Computed values

## CaSnN2 [R-3m]
r²SCAN+rVV10 results
total magnetic moment per atom: 0.0 μB/atom